We ran r²SCAN on La3Co2In3 [C2/m] and found that its states at the Fermi level is 0.51 per eV per atom.

When cubic Cr2PdSe4 [Fd-3m, No. 227] is calculated with r²SCAN, the states at the Fermi level is 0.45 per eV per atom.